With r²SCAN+rVV10, we obtain for substitutional selenium on the tellurium site in tin telluride (Pnma) (25% Se) a unit-cell edge length a of 12.03 Å, a length of lattice vector b of 4.341 Å, a lattice parameter c of 4.758 Å, an average distance from the dopant site to its 3 nearest neighbors of 2.783 Å and a ΔV_atom/V_atom of -3.687 %.
Calculations on Hf5MoCu2 (Fmmm) with PBEsol (remark: doubtful: the cells may differ in a second way, such as a distortion that only some of them made, so their differences needn't come from the stated change) yield a unit-cell edge length a of 6.278 Å, a length of lattice vector b of 6.827 Å, a lattice parameter c of 13.33 Å and an average nearest-neighbor distance ⟨dNN⟩ of 2.828 Å.
Calculations on LaPbO (P4/nmm) with r²SCAN yield a unit-cell edge length a of 4.160 Å, a lattice parameter c of 8.411 Å, a mass per unit volume of 8.262 g/cm³, an average nearest-neighbor distance ⟨dNN⟩ of 2.667 Å and an average distance d_avg from Pb to the 4 nearest atoms of 3.225 Å.
Calculations on substitutional fluorine on the oxygen site in Zr4C3O (Cmmm) (1 in 4) with r²SCAN yield a unit-cell edge length a of 6.664 Å, a length of lattice vector b of 9.373 Å, a lattice parameter c of 3.314 Å, an average distance from the dopant site to its 6 nearest neighbors of 2.479 Å and a ΔV_atom/V_atom of 0.813 %.
Calculations on substitutional lutetium on the tantalum site in baddeleyite-type TaNO (12.5% Lu) with r²SCAN yield a unit-cell edge length a of 5.058 Å, a length of lattice vector b of 5.107 Å, a lattice parameter c of 5.163 Å, an average distance from the dopant site to its 7 nearest neighbors of 2.258 Å and a ΔV_atom/V_atom of 2.942 %.
With r²SCAN, we obtain for In2Ga2P3As (Fmm2) a unit-cell edge length a of 8.065 Å, a length of lattice vector b of 8.095 Å and a lattice parameter c of 11.53 Å.
Calculations on substitutional zinc on the indium site in In2Ga2AlAs5 (I-4m2) (1 in 6) with r²SCAN yield a unit-cell edge length a of 4.090 Å, a lattice parameter c of 29.33 Å, an average distance from the dopant site to its 4 nearest neighbors of 2.459 Å and a ΔV_atom/V_atom of -1.684 %.
With r²SCAN, we obtain for Cu7Si (Fm-3m) a unit-cell edge length a of 7.167 Å.